Within DFT-r2SCAN, NiPt2Sc in P4/mmm is found to have an unscreened free-electron (Drude) plasma energy of 4.39 eV, a smallest principal Drude plasma energy ħω_p of 4.02 eV, a lowest bulk plasmon energy of 11.75 eV, an absorptance averaged over the solar spectrum in the opaque limit of 42 %, a T_vis of a 10 nm film of 13 % and a hyperbolic window width of 0.00 eV.